Calculated properties

| formula | system | theory | remark | initial-state Se 3d binding-energy shift from the perfect crystal (one atom 0.0 Å from the defect's centre) [eV] | initial-state Se 3d binding-energy shift from the perfect crystal (mean over 3 atoms 2.6 Å from the defect's centre, the lower in value of 2 sorts there) [eV] | initial-state Se 3d binding-energy shift from the perfect crystal (one atom 2.6 Å from the defect's centre, the higher in value of 2 sorts there) [eV] | initial-state Zn 2p binding-energy shift from the perfect crystal (mean over 11 atoms 4.1 Å from the defect's centre) [eV] |
|---|---|---|---|---|---|---|---|
| zinc-blende ZnSe | Se_Zn, net charge +2 e | r²SCAN | such values missed their lab check, which had only other elements | 3.79 | 1.51 | 1.61 | 0.76 |